Calculations on subsurface interstitial Cl under the Si-terminated NbSi2(10-12) surface (1.0 Cl atoms/nm², most stable site 2.15 to 4.3 Å deep) with rev-vdW-DF2 (remark: metastable, as a structure with a displaced host atom lies over 1 eV lower) yield a lowest of the three Cl normal-mode frequencies in a rigid host of 199 1/cm, a Cl local vibrational mode (LVM) frequency, middle of three, host frozen of 298 1/cm and a Cl local vibrational mode (LVM) frequency, highest of three, host frozen of 450 1/cm.

Calculations on a single Cl atom inserted into amorphous Ru37Ta37N26 (in one cell, at the highest saddle of the easiest endless path, with nearby atoms Ru 2.25, Ru 2.26, Ru 2.33, Ru 2.37, Ru 2.44, Ta 2.47 Å away) with r2SCAN meta-GGA (remark: a learned potential made the glass; no mode is imaginary here, as the unstable one also moves the host) yield a lowest of the three normal-mode frequencies of chlorine in a rigid host of 221 1/cm, a vibrational wavenumber of Cl in the frozen host (intermediate of three modes) of 282 1/cm and a ν_max of the three Cl modes (host fixed) of 385 1/cm.